DFT results

r²SCAN with HSE06 band edges predicts that the interface between Pd and a-HfSiO$_4$ (remark: a learned potential made the glass; doubtful) has a hole injection barrier of 3.43 eV.
r²SCAN with HSE06 band edges gives the interface between AlHf and a-Al$_2$O$_3$ (remark: a learned potential made the glass; doubtful) a hole injection barrier of 4.62 eV.
r²SCAN with HSE06 band edges gives the interface between Rh$_3$Al and a-ZrO$_2$ (remark: a learned potential made the glass; doubtful) a hole injection barrier of 3.48 eV.
r²SCAN with HSE06 band edges predicts that CaPt on amorphous HfO2 (remark: a learned potential made the glass; doubtful) has a hole injection barrier of 4.60 eV.
r²SCAN with HSE06 band edges predicts that the interface between PdTc and a-SiO$_2$ (remark: a learned potential made the glass; doubtful) has a hole injection barrier of 4.70 eV.
r²SCAN with HSE06 band edges gives Au3Ti on amorphous SiO2 (remark: a learned potential made the glass; doubtful) a hole injection barrier of 4.93 eV.
r²SCAN with HSE06 band edges gives the interface between Ir$_3$Zr and a-SiO$_2$ (remark: a learned potential made the glass; doubtful) a hole injection barrier of 4.91 eV.
r²SCAN with HSE06 band edges predicts that the interface between OsRe and a-HfSiO$_4$ (remark: a learned potential made the glass; doubtful) has a hole injection barrier of 4.17 eV.